Simulation summary

Q: What does r2SCAN+U give for CuScTi10O22 (space group C2/m, No. 12)?
A: The D_calc is 3.85 g cm⁻³ and the E_hull (compound itself excluded from the hull) is 25 meV/atom.

Task: estimate the r2SCAN meta-GGA result for CsAg2I3 (space group P2_1, No. 4).
Answer: D_calc 5.26 g cm⁻³, E_hull (compound itself excluded from the hull) 33 meV/atom and E_coh 2.49 eV atom⁻¹